DFT results

compound & space group & case & functional & remark & result \\
\hline
Ba4Zr4O11 & Amm2 & - & r2SCAN & - & formation energy -3.47 eV/atom \\
AlFe₃Ta₂ & P4/mmm & - & PET-OMat-S (machine-learned potential) & - & bulk modulus 199 GPa \\
CdIn₄La₄Li₃Mg₄ & P4̄3m & - & GAM & - & theoretical band gap 0.00 eV \\
In₃Se & Imm2 & - & SevenNet-0 (machine-learned potential) & doubtful: it relaxed to a cell whose proportions differ from the given one's by over 8% & formation energy -0.23 eV/atom \\
CoCu₆ & R3̄ & - & HISS & - & magnetic moment 0.27 μB/atom \\
Ru₆SnZn₅ & Cmmm & - & PET-OMat-S (machine-learned potential) & - & volume 14.4 Å³/atom \\
As₃Mo₂ & C2/m & +2% uniaxial strain along [001] & HSE06 & - & theoretical band gap 0.00 eV \\
Au₂Co₂O₆Te & C2/m & +4.5% biaxial strain in the (010) plane & OFR2 & - & magnetic moment 0.54 μB/atom \\
AsOSe & I4/mmm & - & r2SCAN & - & formation energy -0.28 eV/atom \\
Ge₂Ir₂Mg & Pmmn & - & PET-MAD-S 1.6 (machine-learned potential) & - & formation energy -0.36 eV/atom \\
Bi₂O₇Zn₂ & C2/m & - & PET-OMAD-S (machine-learned potential) & - & volume 14.6 Å³/atom \\
Fe₃Si₂W & P4/mmm & at 6 GPa & PBEsol+DMFT & - & largest lasting moment of a d shell in the paramagnet 0.116 μB; largest instantaneous moment of a d shell 1.634 μB; mass enhancement of the quasiparticles 1.242 \\
CrPd₁₂Sn₃ & P4/mmm & - & SevenNet-l3i5 (machine-learned potential) & - & volume 16.2 Å³/atom \\
Hf6Ga2C & P4/mmm & - & PET-OMat-S (machine-learned potential) & - & formation energy -0.38 eV/atom \\
AgAu₂CsSe₂ & C2/m & - & PBEsol & - & bulk modulus 13 GPa \\
aluminium arsenate & C222₁ & -3% biaxial strain in the (001) plane, other dimensions held & GLLB-SC & - & electron effective mass 0.62 m_e \\